DFT results

- ZrHg3 (space group Pm-3m): r²SCAN reflectance (450 nm) 54 %, reflectance (550 nm) 59 %, reflectance (633 nm) 57 %, reflectance (650 nm) 58 %
- Sr4Nb3VO12 (space group Im-3m): r2SCAN+U nearest neighbours (Nb–O) 1.97 Å, nearest neighbours (V–O) 2.04 Å, nearest neighbours (Sr–O) 2.84 Å
- Al2SbAs (space group I-42d): r2SCAN+rVV10 electron mass (in the ab plane) 0.34 m_e, electron mass (along c) 0.40 m_e
- Ca3NiSb3 (space group C2/m): r2SCAN+rVV10 volume 26 Å³/atom
- BaPdSn2Si (space group I4mm), tin-119 Mössbauer spectra: r²SCAN isomer shift against CaSnO3 or SnO2 (Sn) 2.22 mm/s, quadrupole splitting (Sn) -1.39 mm/s, field gradient Vzz (Sn) 15.7 ×10²¹ V/m², field gradient's asymmetry (Sn) 0.64
- Zr2Ir3Pt3 (space group Pmmm): r²SCAN mean interband ε2 from 800 to 2500 nm 27
- Cr3Fe2N (space group P41212): r²SCAN shear modulus 97.1 GPa, Young's modulus 233 GPa, Poisson ratio 0.20, density 7.02 g/cm³, hydrostatic bulk modulus 130 GPa, universal anisotropy index 0.36
- Ti5MnCo4 (space group P4/mmm): r2SCAN+SOC spin magnetisation 0.26 T
- Pd2AuIn (space group Fm-3m): r²SCAN plasma frequency 7.43 eV, rms Fermi velocity 9.97 ×10⁵ m/s, resistivity times mean free path 8.96 ×10⁻¹⁶ Ω m²
- AgTiTe3 (space group P21/m): r2SCAN+rVV10 reflectance (450 nm) 33 %, reflectance (550 nm) 38 %, reflectance (633 nm) 48 %, reflectance (650 nm) 49 %
- Y2PdTe3 (space group Pnma): r²SCAN r2SCAN gap without the coupling 0.40 eV
- ZrMo2O8 (space group P-3m1): r²SCAN bulk over shear modulus 2.38, longitudinal sound speed 3.51 km/s, transverse sound speed 1.82 km/s, mean sound speed 2.04 km/s, Debye temperature 237 K, minimum lattice thermal conductivity 0.61 W/(m K)
- La4Pt2O (space group I4/mmm): r²SCAN volume 26 Å³/atom
- AgV2F12 (space group P-1): r2SCAN+rVV10 field gradient Vzz (Ag) -20.0 ×10²¹ V/m², field gradient's asymmetry (Ag) 0.10, field gradient Vzz (V) -3.91 ×10²¹ V/m², field gradient's asymmetry (V) 0.28, quadrupole coupling size (V) 4.91 MHz, highest NQR line (V) 1.04 MHz
- Ti8IrAl2 (space group Immm): r²SCAN field gradient Vzz (Al) -1.08 ×10²¹ V/m², field gradient's asymmetry (Al) 0.89, quadrupole coupling size (Al) 3.83 MHz, highest NQR line (Al) 1.03 MHz
- ZnNpF6 (space group Fm-3m): r2SCAN shifted to the HSE06 gap onset of direct absorption at 10 per μm 6.89 eV, direct absorption at 589 nm 0.00 per μm, efficiency of an ideal solar cell 0.5 μm thick by direct absorption 0.0 %